Formula, System, Functional, Remark, C_Q(⁷¹Ga) [MHz], Electric field gradient asymmetry parameter
amorphous InGaZnO4 with a low mass density of 5.53 g cm⁻³, "Ga atom (with a share of the trapped electrons; neighbours O at 1.87, 1.91, 2.09 and 2.10 Å; nearest metal Zn at 2.50 Å; 1.81 Å from the defect) at an O vacancy (charge 0; the missing O was bonded to 1 Ga and 3 Zn; nearest metals Zn at 1.7 Å, Ga at 1.8 Å, Zn at 2.2 Å, Zn at 3.3 Å and Zn at 3.5 Å)", r²SCAN, "such values missed their lab check; a learned potential made the glass; the sign means little, as η is near 1", 14.4, 0.98